Simulation summary

With ωB97X-D3(BJ), we obtain for gaseous Si(OMe)3(acac)⁺ (doublet, cation of: (acetylacetonato)trimethoxysilane) a highest Hirshfeld spin population on any one OMe ligand of 0.94 and a Hirshfeld spin population of the pentane-2,4-dionato ligand of 0.00. Calculations on an O atom (bonded to 2 In and 1 Ga; 2.54 Å from the defect) at an O vacancy (charge +2; the missing O was bonded to 1 In and 2 Ga; nearest metals In at 2.4 Å, Ga at 2.5 Å, Ga at 2.6 Å, Ga at 2.8 Å and Ga at 3.2 Å) in amorphous indium-gallium oxide (1:2 In:Ga) with r2SCAN (remark: such values missed their lab check; a learned potential made the glass; includes a lasting rearrangement of the glass) yield a ¹⁷O quadrupole coupling C_Q (eQV_zz/h) of 4.22 MHz and an asymmetry parameter η of the electric field gradient tensor of 0.53. With HSE06, we obtain for interstitial H near the interface of SiO2 with the ±c faces of 4H-SiC (3.1 Å into the amorphous SiO2 from interface 2, the C face, (000-1), of 4H-SiC against SiO2, bonded to 1 O at charge +1, bonded to 1 O at charge -1, Fermi level at the VBM of 4H-SiC, against H2 molecules) (remark: one site in one model; its rebonding leaves an atom further out short of a bond; not checked against measurements) an E_form(q = +1) of -1.38 eV. With r2SCAN+rVV10, we obtain for a gain peak (mostly the umbrella of CH3 bonded to Si) in the infrared difference spectrum (after less before, reacting groups only, field normal to the surface, 20 cm-1 line width) of the step N-H* + SiMe3(NMe2) → N-SiMe3* + HNMe2 on aminated m-HfO2(001) (bridging NH2: 3.8 nm⁻², bridging OH: 3.8 nm⁻²) (cell area 1.1 nm²) (remark: such values missed their lab check in r2SCAN+rVV10; the product may have lower forms) a vibrational frequency in the harmonic approximation of 1261 cm⁻¹. With LAK on r2SCAN geometries, we obtain for a Zn atom (bonded to 4 O; to 5 O without the defect; 2.36 Å from the defect) at an O vacancy (charge +2; the missing O was bonded to 1 In and 2 Zn; nearest metals Zn at 2.0 Å, In at 2.2 Å, Zn at 2.4 Å, Ga at 2.7 Å and Ga at 2.7 Å) in amorphous InGaZnO4 (a-InGaZnO4) (remark: such values missed their lab check; a learned potential made the glass) an electric quadrupole interaction constant C_Q(⁶⁷Zn) of -13.7 MHz. With ωB97X-D3(BJ), we obtain for the gas-phase formation of SiHCl2OCH2CH3 and HCl from SiHCl3 and CH3CH2OH by protonolysis a new Si–O bond length in the first product of 1.61 Å, a first-product Mayer bond order for the newly created Si–O bond of 1.26, a Si Hirshfeld charge (first product) of 0.41 e, a r(H–Cl) for the bond formed in the second product of 1.28 Å and a Mayer bond order between the newly bonded H and Cl atoms in the second product of 0.99. Calculations on the reaction SiH3N(CH3)2* → N(CH3)2* + SiH3* on Ni-terminated δ-Ni2Si(100) (axes b < a < c) precovered with 2.9 PF3 per nm² (surface cell area 1.05 nm²) with harmonic transition-state theory on r2SCAN+rVV10//rev-vdW-DF2 (remark: the same calculation in rev-vdW-DF2 missed its lab check on clean surfaces' barriers; may be too fast, as any rise to the separated fragments isn't counted) yield a log10 of the unblocked reaction probability per gas-surface encounter at 300 °C (no blocking by the layer) of 0.0. Calculations on an H atom (neighbours Ga at 1.62 Å (which has 3 O), Zn at 1.94 Å (3 O); nearest O at 2.70 and 2.74 Å) at an O vacancy holding one H (charge -1; as H on metal; the missing O was bonded to 1 Ga and 3 Zn; nearest metals Ga at 1.8 Å, Zn at 2.1 Å, Zn at 2.2 Å, Zn at 2.8 Å and Zn at 3.2 Å) in amorphous Ga-Zn oxide (Ga:Zn = 1:2) with r2SCAN (remark: such values missed their lab check, which had only other elements; a learned potential made the glass; metals trap two of the electrons, and in HSE06 such forms are almost never as stable as charge +1) yield a ²H QCC (C_Q) of 0.070 MHz and an asymmetry parameter η of the electric field gradient tensor of 0.17. With r2SCAN-D4//ωB97X-D3(BJ), we obtain for the gas-phase formation of TaH3Cl2 and CH4 from TaH2(CH3)Cl2 and H2 by protonolysis (remark: the same calculation in ωB97M-V missed its lab check on activation energies) a ΔH‡ (298 K, singlet path, vs. separated reactants) of 65.6 kJ/mol. Calculations on a C atom (in C3H9Si; bonded to 3 H and Si; one of 3 alike) of reacted SiMe3Cl (split into C3H9FSi (with F from the slab, with no bond to the surface) and Cl (on Zn)) on fluorinated wurtzite ZnO(0001), with 5.6 bridging F per nm² (adsorption density 0.92 nm⁻²) with r2SCAN+rVV10 (remark: the slab has an unscreened polarization field; other products may be lower) yield a C–H bond length of 1.09 Å, a C–Si bond length of 1.85 Å and a vertical offset Δz from the highest non-H atom of the pre-adsorption surface of 3.2 Å. Calculations on AlCl3 adsorbed on Al-terminated Al3Ta(110) precovered with 15.1 F per nm² (1.4 nm² cell) with RPBE//rev-vdW-DF2 (remark: the same calculation in rev-vdW-DF2 missed its lab check on clean surfaces; the surface itself rearranges; the layer rearranges into a lower form than its reference; it may split as it lands; the search may have missed a lower arrangement of the layer; may include a further rebuilding of the surface; it binds differently on the clean surface) yield a shift in adsorption energy vs. the clean surface (positive if weaker) of 0.74 eV. With r2SCAN on r2SCAN+rVV10 geometries, we obtain for a surface Pd atom (bonded to H and 9 Pd; level with the adsorbate-free surface's top heavy atom; one of 6 alike) beside reacted GeH4 (split into GeH (on Pd) and 3 × H (on Pd)) on bare Pd(111) (coverage 0.95 per nm²) (remark: other products may be lower) a ground-state q_Bader(Pd) of 0.00 e and a Bader charge on Pd in the core-hole state, including the charge of the hole of 0.18 e.